First-principles data

Cl5 Li1 Pb1 Rb2 [Cmc2_1]; r2SCAN+rVV10; mean Bader charge on rubidium atoms 0.86 e; mean Bader charge on lithium atoms 0.90 e; mean Bader charge on lead atoms 1.31 e; mean Bader charge on chlorine atoms -0.79 e
K2AgFeCl6 [P21/c]; r2SCAN+U+rVV10; mean Bader charge on potassium atoms 0.87 e; mean Bader charge on silver atoms 0.67 e; mean Bader charge on iron atoms 1.66 e; mean Bader charge on chlorine atoms -0.68 e
K1 La1 S4 [P4/nbm]; r2SCAN+rVV10; mean Bader charge on potassium atoms 0.82 e; mean Bader charge on lanthanum atoms 1.88 e; mean Bader charge on sulfur atoms -0.68 e
Al1 Pt4 Sc2 Si3 [P-4m2]; r2SCAN; mean Bader charge on scandium atoms 1.68 e; mean Bader charge on platinum atoms -2.01 e; mean Bader charge on aluminum atoms 2.13 e; mean Bader charge on silicon atoms 0.84 e
TmOsB4 [Pbam]; r2SCAN; mean Bader charge on thulium atoms 1.77 e; mean Bader charge on osmium atoms -0.09 e; mean Bader charge on boron atoms -0.42 e
C16H18N4S2 [P21/c]; r2SCAN+rVV10; mean Bader charge on carbon atoms 0.21 e; mean Bader charge on hydrogen atoms 0.11 e; mean Bader charge on nitrogen atoms -1.31 e; mean Bader charge on sulfur atoms 0.02 e
C15 LuFe2 [Fd-3m]; r2SCAN; mean Bader charge on lutetium atoms 1.35 e; mean Bader charge on iron atoms -0.67 e
Au1 Ce1 I5 [C2/c]; r2SCAN+rVV10; mean Bader charge on cerium atoms 1.81 e; mean Bader charge on gold atoms -0.07 e; mean Bader charge on iodine atoms -0.35 e
C14H10Br2CoN2S2 [P2/c]; r2SCAN+rVV10; mean Bader charge on nitrogen atoms -1.33 e; mean Bader charge on hydrogen atoms 0.09 e; mean Bader charge on cobalt atoms 1.13 e; mean Bader charge on carbon atoms 0.08 e; mean Bader charge on sulfur atoms 0.37 e; mean Bader charge on bromine atoms -0.62 e
GdRhSi3 [I4mm]; r2SCAN; mean Bader charge on gadolinium atoms 1.61 e; mean Bader charge on rhodium atoms -1.69 e; mean Bader charge on silicon atoms 0.03 e
Fe1 Mg1 O4 Sn1 [Imma]; r2SCAN+U; mean Bader charge on magnesium atoms 1.75 e; mean Bader charge on iron atoms 1.45 e; mean Bader charge on tin atoms 2.52 e; mean Bader charge on oxygen atoms -1.43 e
laurionite-type barium hydroxychloride; r2SCAN; mean Bader charge on barium atoms 1.63 e; mean Bader charge on oxygen atoms -1.34 e; mean Bader charge on hydrogen atoms 0.53 e; mean Bader charge on chlorine atoms -0.81 e
Pd1 Rh2 Te6 [C2/m]; r2SCAN+rVV10; mean Bader charge on palladium atoms -0.17 e; mean Bader charge on rhodium atoms -0.21 e; mean Bader charge on tellurium atoms 0.10 e
copper carbodiimide [Cmcm]; r2SCAN; mean Bader charge on copper atoms 1.11 e; mean Bader charge on carbon atoms 1.77 e; mean Bader charge on nitrogen atoms -1.44 e
Mg1 Sc6 Te8 [Fm-3m]; r2SCAN+rVV10; mean Bader charge on magnesium atoms 1.64 e; mean Bader charge on scandium atoms 1.58 e; mean Bader charge on tellurium atoms -1.39 e
Ge1 O6 Sr2 Ti1 [Fm-3m]; r2SCAN; mean Bader charge on strontium atoms 1.62 e; mean Bader charge on titanium atoms 2.33 e; mean Bader charge on germanium atoms 2.56 e; mean Bader charge on oxygen atoms -1.36 e
Cu1 F12 V2 [P-1]; r2SCAN+U+rVV10; mean Bader charge on copper atoms 1.51 e; mean Bader charge on vanadium atoms 2.65 e; mean Bader charge on fluorine atoms -0.57 e
Li1 Np1 Se3 Tl1 [Cmcm]; r2SCAN+rVV10; mean Bader charge on lithium atoms 0.87 e; mean Bader charge on thallium atoms 0.61 e; mean Bader charge on neptunium atoms 1.89 e; mean Bader charge on selenium atoms -1.12 e
In1 Rh2 Ti1 [Fm-3m]; r2SCAN; mean Bader charge on rhodium atoms -1.00 e; mean Bader charge on titanium atoms 1.51 e; mean Bader charge on indium atoms 0.49 e
O8 Se2 Sr1 Tl2 [R-3m]; r2SCAN; mean Bader charge on thallium atoms 0.85 e; mean Bader charge on strontium atoms 1.72 e; mean Bader charge on selenium atoms 2.94 e; mean Bader charge on oxygen atoms -1.16 e
Al5 Ni1 Zr1 [P4/mmm]; r2SCAN; mean Bader charge on zirconium atoms 0.92 e; mean Bader charge on nickel atoms -3.67 e; mean Bader charge on aluminum atoms 0.55 e
Ga6 Sr1 [P4/mmm]; r2SCAN; mean Bader charge on strontium atoms 1.33 e; mean Bader charge on gallium atoms -0.22 e
As2 Ru1 Ti6 [P-62m]; r2SCAN; mean Bader charge on titanium atoms 1.06 e; mean Bader charge on ruthenium atoms -2.54 e; mean Bader charge on arsenic atoms -1.91 e
Rb2CaUSe4 [P2/m]; r2SCAN+rVV10; mean Bader charge on rubidium atoms 0.79 e; mean Bader charge on calcium atoms 1.50 e; mean Bader charge on uranium atoms 2.01 e; mean Bader charge on selenium atoms -1.27 e
Cu1 K2 O6 Pt2 [C2/m]; r2SCAN+U; mean Bader charge on potassium atoms 0.86 e; mean Bader charge on copper atoms 1.21 e; mean Bader charge on platinum atoms 1.54 e; mean Bader charge on oxygen atoms -1.00 e
Ca3Zn6Sn5 [Pmmn]; r2SCAN; mean Bader charge on calcium atoms 1.38 e; mean Bader charge on zinc atoms -0.15 e; mean Bader charge on tin atoms -0.65 e
Ir5 Ru1 V2 [Amm2]; r2SCAN; mean Bader charge on vanadium atoms 1.36 e; mean Bader charge on ruthenium atoms -0.05 e; mean Bader charge on iridium atoms -0.53 e
Ag1 Ga2 La1 [Pnma]; r2SCAN; mean Bader charge on lanthanum atoms 1.40 e; mean Bader charge on silver atoms -0.50 e; mean Bader charge on gallium atoms -0.45 e
F7 Tl4 W1 [C2/m]; r2SCAN+U; mean Bader charge on thallium atoms 0.84 e; mean Bader charge on tungsten atoms 2.22 e; mean Bader charge on fluorine atoms -0.79 e
PdCu2Au [P4/mmm]; r2SCAN; mean Bader charge on palladium atoms -0.21 e; mean Bader charge on copper atoms 0.31 e; mean Bader charge on gold atoms -0.41 e
Cs4 H6 Zn1 [Cm]; r2SCAN+rVV10; mean Bader charge on cesium atoms 0.77 e; mean Bader charge on zinc atoms 0.60 e; mean Bader charge on hydrogen atoms -0.62 e
Pa2MgSb2N2 [C2/m]; r2SCAN; mean Bader charge on protactinium atoms 2.18 e; mean Bader charge on magnesium atoms 1.67 e; mean Bader charge on antimony atoms -1.34 e; mean Bader charge on nitrogen atoms -1.68 e